Ti2Te in Pnma, (101) slab by DFT-PBEsol => work function 3.49 eV
HfTi2N4 in Cmcm, (001) surface by DFT-PBEsol => work function 5.34 eV
TcFe8 in Fmmm, (119) surface by DFT-r2SCAN => work function 4.87 eV
BaPt2Al in Pmmn, (001) slab by DFT-r2SCAN => work function 1.77 eV
YCo3Ni2 in P6/mmm, (11-21) slab by DFT-r2SCAN => work function 4.03 eV
La3PtSn in Pnma, (101) slab by DFT-r2SCAN => work function 2.41 eV
ZrAuZn2 in Cmcm, (010) slab by DFT-r2SCAN => work function 4.30 eV
Pr3Sn in Pm-3m, (111) slab by DFT-r2SCAN => work function 3.26 eV
V3GaC2 in P63/mmc, (10-10) slab by DFT-r2SCAN => work function 4.25 eV
Y3Ag3Ga8 in Immm, (123) slab by DFT-PBEsol => work function 4.22 eV
AgZnAl2 in R-3m, (11-20) slab by DFT-r2SCAN => work function 4.29 eV
Pd4B in C2/c, (021) slab by RPBE => work function 4.59 eV
Li2SrMg10 in Fmmm, (101) surface by DFT-r2SCAN => work function 3.27 eV
Mn4Fe2Ga3 in P-3m1, (11-20) slab by DFT-r2SCAN => work function 4.47 eV
Ti4TaAl3 in I4/mcm, (411) slab by DFT-r2SCAN => work function 4.08 eV
V3GaC in Cmcm, (130) slab by r2SCAN+rVV10 => work function 4.78 eV
Y2BC2 in I4/mmm, (103) slab by r2SCAN+rVV10 => work function 3.61 eV
Sc6Te2Se in C2/m, (101) slab by DFT-r2SCAN => work function 3.03 eV
Ta2ZnGa2Al3 in P-4m2, (113) surface by DFT-r2SCAN => work function 4.20 eV
LaNi2P2 in I4/mmm, (102) surface, no spin by DFT-PBEsol => work function 3.92 eV
NaTi5Te10 in P-1, (01-1) slab by r2SCAN+rVV10 => work function 3.68 eV
Lu6N5 in C2/m, (010) slab by DFT-r2SCAN => work function 2.42 eV
Sc3As2Se in P-3m1, (01-12) slab by r2SCAN+rVV10 => work function 3.46 eV
ThIr2Si2 in P4/nmm, (102) slab by DFT-r2SCAN => work function 4.48 eV